First-principles data

SiO$_{2}$ (P6$_{2}$22)
functional: PBEsol
ΔE relative to P1: -28.70 meV/atom

zinc-blende AlSb
functional: LDA
ΔE relative to P1: -271.1 meV/atom